{"compound": "Y4ON3", "space_group": "Pm-3m", "method": "DFT (r2SCAN)", "least plasma energy over polarisations [eV]": 4.41, "ratio of the second-greatest to the greatest of the three principal plasma energies": 1, "share of sunlight that a flat surface absorbs [%]": 50, "transmittance of daylight through a film 10 nm thick [%]": 93, "plasmonic quality −ε1/ε2 at 633 nm": 0.00, "reflectance at 633 nm [%]": 3}
{"compound": "V3C8O6", "space_group": "P-31m", "method": "DFT (r2SCAN)", "least plasma energy over polarisations [eV]": 0.11, "ratio of the second-greatest to the greatest of the three principal plasma energies": 1, "share of sunlight that a flat surface absorbs [%]": 69, "transmittance of daylight through a film 200 nm thick [%]": 18, "plasmonic quality −ε1/ε2 at 555 nm": 0.00, "reflectance at 555 nm [%]": 17}
{"compound": "Li₂Ti₃O₆", "space_group": "No. 70", "method": "DFT (r2SCAN)", "least plasma energy over polarisations [eV]": 1.32, "ratio of the second-greatest to the greatest of the three principal plasma energies": 0.96, "share of sunlight that a flat surface absorbs [%]": 61, "transmittance of daylight through a film 200 nm thick [%]": 56, "plasmonic quality −ε1/ε2 at 555 nm": 0.00, "reflectance at 555 nm [%]": 5}
{"compound": "NbNCl", "space_group": "No. 59", "method": "DFT (r2SCAN)", "least plasma energy over polarisations [eV]": 0.16, "ratio of the second-greatest to the greatest of the three principal plasma energies": 0.36, "share of sunlight that a flat surface absorbs [%]": 60, "transmittance of daylight through a film 10 nm thick [%]": 83, "plasmonic quality −ε1/ε2 at 633 nm": 0.00, "reflectance at 633 nm [%]": 45}